Simulation summary

HSE06 on r2SCAN geometries predicts that an O atom (bonded to 3 Ga; 3.63 Å from the defect) at interstitial H (charge +1; as a hydroxyl; nearest metals Ga at 2.4 Å, Ga at 2.6 Å, Zn at 2.6 Å, Ga at 2.6 Å and Zn at 3.2 Å) in amorphous Ga-Zn oxide (Ga:Zn = 2:1) (remark: such values missed their lab check; a learned potential made the glass; the sign means little, as η is near 1) has a C_Q(¹⁷O) of -4.81 MHz.

HSE06 on r2SCAN geometries predicts that an O atom (bonded to 2 In and 1 Zn; to 2 In and 2 Zn without the defect; 2.94 Å from the defect) at interstitial H (charge -1; as a hydroxyl; nearest metals Zn at 2.5 Å, Zn at 2.5 Å, In at 2.7 Å, In at 2.9 Å and Zn at 3.0 Å) in amorphous oxide of In and Zn in the atomic ratio 1:2 (remark: such values missed their lab check; a learned potential made the glass; it may ionize in a larger cell; metals trap two of the electrons, and in HSE06 such forms are almost never as stable as charge +1; includes a lasting rearrangement of the glass) has a C_Q(¹⁷O) of 3.78 MHz.

HSE06 on r2SCAN geometries predicts that an O atom (bonded to 3 In; 2.57 Å from the defect) at an O vacancy holding two H (charge 0; as two H on metals; the missing O was bonded to 3 In and 1 Ga; nearest metals Ga at 1.8 Å, In at 2.3 Å, In at 2.4 Å, In at 2.5 Å and In at 3.6 Å) in amorphous In-Ga-Zn oxide (In:Ga:Zn = 10:1:1) (remark: such values missed their lab check; a learned potential made the glass; includes a lasting rearrangement of the glass) has a C_Q(¹⁷O) of 5.06 MHz.

HSE06 on r2SCAN geometries gives an O atom (bonded to 1 Ga and 2 Zn; 3.45 Å from the defect) at an O vacancy (charge +2; the missing O was bonded to 4 Zn; nearest metals Zn at 2.1 Å, Zn at 2.6 Å, Zn at 2.7 Å, Zn at 2.8 Å and Zn at 3.4 Å) in amorphous oxide of Ga and Zn in the atomic ratio 1:5 (remark: such values missed their lab check; a learned potential made the glass) a C_Q(¹⁷O) of 4.67 MHz.

LAK on r2SCAN geometries predicts that an O atom (bonded to 1 In and 3 Zn; 3.30 Å from the defect) at an O vacancy holding one H (charge -1; as H on metal; the missing O was bonded to 2 In and 1 Zn; nearest metals In at 1.7 Å, Zn at 1.8 Å, In at 2.6 Å, Zn at 2.8 Å and In at 3.0 Å) in amorphous oxide of In and Zn in the atomic ratio 1:5 (remark: such values missed their lab check; a learned potential made the glass; it may ionize in a larger cell; metals trap two of the electrons, and in HSE06 such forms are almost never as stable as charge +1) has a C_Q(¹⁷O) of 2.58 MHz.

r2SCAN predicts that an O atom (bonded to 3 In and 1 Ga; 3.21 Å from the defect) at an O vacancy (charge 0; the missing O was bonded to 3 In; nearest metals In at 1.6 Å, In at 1.9 Å, In at 2.3 Å, In at 3.3 Å and In at 3.5 Å) in amorphous In-Ga oxide (In:Ga = 2:1) (remark: such values missed their lab check; a learned potential made the glass) has a C_Q(¹⁷O) of 2.05 MHz and an EFG tensor asymmetry of 0.66.

HSE06 on r2SCAN geometries gives an O atom (bonded to 2 In and 2 Zn at 1.98 to 2.33 Å) in amorphous multicomponent oxide with In, Ga and Zn cations in a mole ratio of 1:3:6 (defect-free, quenched sample 5) (remark: such values missed their lab check; a learned potential made the glass) a C_Q(¹⁷O) of 4.14 MHz.

r2SCAN gives an O atom (of a hydroxyl; neighbours Zn at 2.01 Å (which has 5 O), Zn at 2.15 Å (5 O), In at 2.19 Å (6 O); H at 0.965 Å; 0.96 Å from the defect) at interstitial H (charge -1; as a hydroxyl; nearest metals Zn at 2.4 Å, In at 2.5 Å, Zn at 2.8 Å, Zn at 2.8 Å and Zn at 2.9 Å) in amorphous oxide of In and Zn in the atomic ratio 2:1 (remark: such values missed their lab check; a learned potential made the glass; it may ionize in a larger cell; metals trap two of the electrons, and in HSE06 such forms are almost never as stable as charge +1; includes a lasting rearrangement of the glass) a C_Q(¹⁷O) of -7.53 MHz and an EFG tensor asymmetry of 0.45.

LAK on r2SCAN geometries predicts that an O atom (bonded to 2 In and 2 Ga; 3.97 Å from the defect) at an O vacancy (charge +2; the missing O was bonded to 1 In and 2 Ga; nearest metals Ga at 1.7 Å, Ga at 2.3 Å, In at 2.5 Å, Ga at 3.0 Å and Ga at 3.2 Å) in amorphous oxide of In and Ga in the atomic ratio 1:5 (remark: such values missed their lab check; a learned potential made the glass; the sign means little, as η is near 1) has a C_Q(¹⁷O) of 1.93 MHz.

LAK on r2SCAN geometries predicts that an O atom (bonded to 3 Ga; to 2 Ga without the defect; 2.08 Å from the defect) at interstitial H (charge -1; as H on metal; nearest metals Ga at 1.5 Å, Ga at 2.5 Å, Ga at 2.8 Å, Ga at 3.2 Å and Ga at 3.4 Å) in amorphous Ga<sub>2</sub>O<sub>3</sub> (a-Ga<sub>2</sub>O<sub>3</sub>) (remark: such values missed their lab check; a learned potential made the glass; usually not the lowest form at this charge) has a C_Q(¹⁷O) of 5.61 MHz.

HSE06 on r2SCAN geometries predicts that an O atom (bonded to 2 In and 1 Zn; 3.15 Å from the defect) at interstitial H (charge -1; as a hydroxyl; nearest metals Zn at 2.4 Å, In at 2.4 Å, Zn at 2.4 Å, In at 2.5 Å and Zn at 2.9 Å) in amorphous multicomponent oxide with In, Ga and Zn cations in a mole ratio of 5:1:6 (remark: such values missed their lab check; a learned potential made the glass; the structure isn't a minimum in HSE06; it may ionize in a larger cell; metals trap two of the electrons, and in HSE06 such forms are almost never as stable as charge +1) has a C_Q(¹⁷O) of 6.07 MHz.

r2SCAN predicts that an O atom (bonded to 2 Ga and 2 Zn; 3.91 Å from the defect) at an O vacancy (charge +2; the missing O was bonded to 1 Ga and 2 Zn; nearest metals Zn at 1.8 Å, Ga at 1.9 Å, Zn at 2.2 Å, Ga at 3.1 Å and Zn at 3.4 Å) in amorphous oxide of Ga and Zn in the atomic ratio 1:2 (remark: such values missed their lab check; a learned potential made the glass; includes a lasting rearrangement of the glass) has a C_Q(¹⁷O) of -2.75 MHz and an EFG tensor asymmetry of 0.60.

HSE06 on r2SCAN geometries predicts that an O atom (bonded to 1 In and 3 Zn; 3.06 Å from the defect) at interstitial H (charge -1; as H on metal; nearest metals Zn at 1.7 Å, In at 1.9 Å, In at 3.1 Å, Zn at 3.2 Å and In at 3.2 Å) in amorphous multicomponent oxide with In, Ga and Zn cations in a mole ratio of 4:1:1 (remark: such values missed their lab check; a learned potential made the glass; usually not the lowest form at this charge) has a C_Q(¹⁷O) of -1.47 MHz.

LAK on r2SCAN geometries predicts that an O atom (bonded to 2 Ga and 1 Zn; 3.88 Å from the defect) at an O vacancy holding one H (charge -1; as H on metal; the missing O was bonded to 1 Ga and 3 Zn; nearest metals Zn at 1.7 Å, Zn at 1.9 Å, Ga at 2.2 Å, Zn at 2.6 Å and Ga at 3.2 Å) in amorphous oxide of Ga and Zn in the atomic ratio 1:1 (remark: such values missed their lab check; a learned potential made the glass; metals trap two of the electrons) has a C_Q(¹⁷O) of -3.69 MHz.

HSE06 on r2SCAN geometries predicts that an O atom (neighbours Zn at 1.89 Å (which has 4 O), Zn at 1.94 Å (3 O), In at 2.05 Å (4 O); 2.42 Å from the defect) at an O vacancy holding one H (charge +1; as H on metal; the missing O was bonded to 2 In and 2 Zn; nearest metals Zn at 1.9 Å, Zn at 1.9 Å, In at 2.1 Å, In at 2.5 Å and Zn at 3.7 Å) in amorphous In-Ga-Zn oxide (In:Ga:Zn = 3:1:1) (remark: such values missed their lab check; a learned potential made the glass) has a C_Q(¹⁷O) of 5.61 MHz and an EFG tensor asymmetry of 0.67.

HSE06 on r2SCAN geometries gives an O atom (bonded to 3 Ga; 3.23 Å from the defect) at interstitial H (charge -1; as a hydroxyl; nearest metals Ga at 2.5 Å, In at 2.7 Å, In at 3.0 Å, Ga at 3.1 Å and Zn at 3.1 Å) in amorphous multicomponent oxide with In, Ga and Zn cations in a mole ratio of 1:2:1 (remark: such values missed their lab check; a learned potential made the glass; it may ionize in a larger cell; metals trap two of the electrons, and in HSE06 such forms are almost never as stable as charge +1) a C_Q(¹⁷O) of 5.01 MHz.